Calculated properties

## thermal (non-plasma) ALD of MoSi₂ on the Mo/Si-terminated tetragonal MoSi₂(110) surface, MoCl₄ first, then SiH₃N(CH₃)₂, doses: 10 Pa for 2 s then 100 Pa for 10 s, with 5 s purges
a mean-field microkinetic model on optB88-vdW//rev-vdW-DF2 (worse than guessing on published processes) results
remark: this model missed its lab check; saturation is unsure, as dense layers rebuild the surface; self-limited growth, with solid C favoured; the amount may depend on the film's assumed reach
net number of Mo atoms deposited per unit area per cycle at 300 °C: 19 atoms/nm²
net number of Si atoms deposited per unit area per cycle at 300 °C: 38 atoms/nm²
net number of Mo atoms deposited per unit area per cycle at 400 °C: 24 atoms/nm²
net number of Si atoms deposited per unit area per cycle at 400 °C: 48 atoms/nm²